Computed values

Q: What does r²SCAN+rVV10//rev-vdW-DF2 give for SiN(CH$_3$)$_2$(a) → N(CH$_3$)$_2$(a) + Si(a) on the Mo(321) facet (remark: the same calculation in rev-vdW-DF2 missed its lab check)?
A: The activation barrier from the adsorbed reactant is 0.58 eV.